DFT results

| crystal | space group | functional | result |
|---|---|---|---|
| ScIrSi | Pnma | derived from VASP (r2SCAN) and from the RPA on formation and cohesion (on r2SCAN's orbitals) | unsigned error in the DFT E_form relative to RPA 0.09 eV per atom |
| ordered K0.5Na0.5NbO2 | P-3m1 | r2SCAN+rVV10 | volume 12 A^3/atom |
| AlMgSr2N3 | P-1 | r2SCAN | calculated minimum direct band gap 2.21 eV |
| VInNdN3 | Pca21 | r2SCAN | calculated density 6.55 g/cm^3; decomposition energy ΔEd (compound minus competing phases) 40 meV atom⁻¹; DOS at the Fermi level 0.09 per eV per atom |